First-principles data

Q: What does SCAN give for BaSrZrGeO6 in F-43m, No. 216 (remark: doubtful)?
A: The hole mass (harmonic mean over directions) is 1.206 m_e.

Task: estimate the rev-vdW-DF2+U result for Cu2InAlO4 in P-3m1, No. 164 (remark: doubtful).
Answer: hole mass (harmonic mean over directions) 2.507 m_e

Q: What does DFT (LDA) give for GeBi2Te4 in R-3m (+2% biaxial strain in the (0001) plane)?
A: The hole mass (harmonic mean over directions) is 0.048 m_e, the energy relative to the unstrained cell is 5.871 meV/atom and the mean in-plane stress, positive in tension is 1.471 GPa.

Q: What does DFT-PBE give for BaPb2Sn3O9 in P4/mmm, No. 123 (remark: doubtful)?
A: The hole mass (harmonic mean over directions) is 1.345 m_e.

Task: estimate the rev-vdW-DF2 result for AlB2N3 in Cm, No. 8 (biaxially strained by +1.2% in the (001) plane).
Answer: hole mass (harmonic mean over directions) 1.085 m_e, energy relative to the unstrained cell 4.902 meV/atom and mean in-plane stress, positive in tension 7.555 GPa

Q: What does PBE+D3(BJ) give for Sc2S2Se in P-3m1, No. 164 (remark: doubtful)?
A: The hole mass (harmonic mean over directions) is 1.172 m_e.

Task: estimate the LAK result for Pb3SnTi2O9 in Cm.
Answer: hole mass (harmonic mean over directions) 0.664 m_e

Task: estimate the DFT-PBEsol result for aluminum niobate in P2_1/c, No. 14 (pressure: 3 GPa).
Answer: hole mass (harmonic mean over directions) 1.603 m_e

Task: estimate the DFT-PBEsol result for K3TaNb2O9 in Cmmm, No. 65 (uniaxial strain ε = +0.5% along [010]) (remark: doubtful).
Answer: hole mass (harmonic mean over directions) 1.448 m_e

Q: What does DFT-PBEsol give for ZrGeO4 in P-4m2 (at 3 GPa) (remark: doubtful)?
A: The hole mass (harmonic mean over directions) is 1.525 m_e.

Task: estimate the RPBE result for GeSc2Se2Te2 in Imm2, No. 44 (uniaxial strain ε = -3.6% along [001]).
Answer: hole mass (harmonic mean over directions) 0.269 m_e

Task: estimate the rev-vdW-DF2 result for Ga3PAs2 in Cm, No. 8 (uniaxial strain ε = -1.2% along [001]).
Answer: hole mass (harmonic mean over directions) 0.093 m_e

Q: What does DFT-r2SCAN give for Cs2NaLaCl6 in P4/mmm (at 8 GPa) (remark: doubtful)?
A: The hole mass (harmonic mean over directions) is 3.472 m_e.

Q: What does DFT-PBE give for KLaZr2O6 in Pmma, No. 51 (biaxially strained by -0.75% in the (001) plane) (remark: doubtful)?
A: The hole mass (harmonic mean over directions) is 2.568 m_e.

Q: What does PBE+D3(BJ) give for PAsO4 in Pnma, No. 62 (ε_biax = -2.4% in the (001) plane, all other strains zero)?
A: The hole mass (harmonic mean over directions) is 2.981 m_e, the energy relative to the unstrained cell is 6.809 meV/atom and the mean in-plane stress, positive in tension is -3.739 GPa.

Task: estimate the WC result for Cu3TeS3Cl in R3m (+4.5% shear strain between [1-100] and [11-20]).
Answer: hole mass (harmonic mean over directions) 0.815 m_e

Task: estimate the DFT-r2SCAN result for ordered KCl0.75Br0.25 in R-3m, No. 166 (biaxially strained by +2% in the (0001) plane).
Answer: hole mass (harmonic mean over directions) 2.503 m_e, energy relative to the unstrained cell 1.982 meV/atom and mean in-plane stress, positive in tension 0.482 GPa

Q: What does MS2 give for BaCaTi2O6 in P4mm, No. 99 (biaxially strained by +3% in the (001) plane) (remark: doubtful)?
A: The hole mass (harmonic mean over directions) is 1.450 m_e.

Q: What does DFT (LDA) give for NaLiAs2Se4 in Cm, No. 8 (uniaxial strain ε = -2% along [010]) (remark: doubtful)?
A: The hole mass (harmonic mean over directions) is 0.419 m_e.

Task: estimate the PBE+D3(BJ) result for NaAgGeS3 in P2_1, No. 4 (remark: doubtful).
Answer: hole mass (harmonic mean over directions) 0.724 m_e

Q: What does GLLB-SC give for CuBiSbCl in P3m1, No. 156 (remark: doubtful)?
A: The hole mass (harmonic mean over directions) is 0.196 m_e.

Task: estimate the DFT-PBE result for ZrSiC2 in R3m (remark: doubtful).
Answer: hole mass (harmonic mean over directions) 0.819 m_e

Task: estimate the DFT (LDA) result for wurtzite MgS in P63mc.
Answer: hole mass (harmonic mean over directions) 0.653 m_e

Task: estimate the DFT-PBEsol result for WTeMoO9 in P3m1 (+4.5% shear strain between [0001] and [1-100]) (remark: doubtful).
Answer: hole mass (harmonic mean over directions) 1.622 m_e

Q: What does DFT (LDA) give for Al3Ta3N8 in P-6, No. 174 (pressure: 10 GPa) (remark: doubtful)?
A: The hole mass (harmonic mean over directions) is 1.404 m_e.

Task: estimate the rev-vdW-DF2 result for TiSi2O6 in C222, No. 21 (pressure: 4 GPa).
Answer: hole mass (harmonic mean over directions) 1.930 m_e

Task: estimate the DFT-PBE result for GeSi2C3 in P6_3mc, No. 186.
Answer: hole mass (harmonic mean over directions) 0.578 m_e

Q: What does WC give for marcasite-type OsP2 in Pnnm (remark: doubtful)?
A: The hole mass (harmonic mean over directions) is 0.951 m_e.

Task: estimate the DFT-PBE result for potassium hexabromoselenate in Fm-3m, No. 225 (remark: doubtful).
Answer: hole mass (harmonic mean over directions) 1.155 m_e

Task: estimate the PBE+D3(BJ) result for WMoS4 in Pmma (at 1 GPa).
Answer: hole mass (harmonic mean over directions) 0.651 m_e

Task: estimate the SCAN result for BaTi2SnO6 in P4/mmm, No. 123 (keeping the SrTi2SnO6 lattice) (remark: doubtful).
Answer: hole mass (harmonic mean over directions) 0.827 m_e

Q: What does rev-vdW-DF2 give for SnZn3S4 in Pm, No. 6?
A: The hole mass (harmonic mean over directions) is 1.421 m_e.